Computed values

| formula | symmetry | system | theory | result | experimental value |
|---|---|---|---|---|---|
| beta-Sr2SiO4 | P21/c | - | r2SCAN | bulk modulus 92 GPa | - |
| K11In(PO4)4 | P1 | - | r²SCAN+rVV10 | calculated band gap 4.32 eV | - |
| LiSi3As3 | Cmc21 | - | r²SCAN+rVV10 | magnetic moment 0.00 μB per atom | - |
| magnesium niobium oxide (Mg6NbO8) | #67 | gap: G0W0 | the Bethe-Salpeter equation (on r²SCAN's bands) | binding energy of the lowest singlet exciton by the Bethe-Salpeter equation 1.550 eV; separation of the lowest singlet from the first that isn't dark 1550 meV; height of the lowest singlet exciton above the lowest triplet 446.9 meV | - |
| Rb3Ba2W2O12As | #11 | - | r²SCAN0 | calculated band gap 6.18 eV | - |
| lithium bismuth sulfide (LiBi3S5) | #2 | - | r²SCAN+rVV10 | formation energy -0.61 eV per atom | - |
| sodium iridium boride (Na3IrB) | #129 | - | r2SCAN | volume 24.8 Å³ per atom | - |
| T′-La2PdO4 | I4/mmm | - | r2SCAN | density 7.16 g/cm³; energy above competing phases 41 meV/atom; cohesive energy 6.14 eV/atom; states at Fermi level 0.39 per eV per atom | density = 7.177 g/cm³ (powder, X-ray) |
| ZnBaSbP | #129 | - | rev-vdW-DF2 | volume 26.0 Å³ per atom | - |
| molybdenum diselenide (MoSe2) | #187 | carriers: electrons | PBEsol, with the gap widened to HSE06's | electronic permittivity with the gap widened to HSE06's 12.0; static permittivity with the gap widened to HSE06's 12.4 | - |
| Tm9Ca4H4O8F15 | #186 | - | r2SCAN | formation energy -3.78 eV per atom | - |
| magnesium gallium telluride (Mg3Ga2Te4) | #141 | - | HSE06 | calculated band gap 0.66 eV | - |